DFT results

r²SCAN predicts that Au3TaTe4 (#215) has a net moment of 0.0 μB per atom.
HSE predicts that Hg2O (C2/c) has a theoretical band gap of 1.5 eV.